Simulation summary

Q: What does r²SCAN give for a C_{i} center in monoclinic HfO2 (net spin 1 μB at charge +3 and 0 μB at charge +2, in a metastable form at charge +3) (remark: one charge is never the lowest (negative U); from an extrapolated curve; such barriers missed their lab check, and real ones can be far lower)?
A: The nonradiative electron capture barrier in the Marcus approximation, charge state +3 before capture is 2.03 eV.

Q: What does HSE give for an As_{i} center in diamond cubic Si (net spin 1 μB at charge 0 and 0 μB at charge -1) (remark: other motions may carry the capture; one vibration describes it poorly; such barriers missed their lab check, and real ones can be far lower)?
A: The nonradiative electron capture barrier in the Marcus approximation, charge state 0 before capture is 0.08 eV and the Marcus-theory energy barrier to hole capture, initial charge -1 is 0.88 eV.